{"formula": "RbNa2HgF8", "sg": "P-1", "xc": "r2SCAN", "hull distance [meV per atom]": 35, "cohesion energy [eV per atom]": 2.81, "density [g cm⁻³]": 4.06, "formation energy per atom including spin-orbit coupling [eV per atom]": -1.949}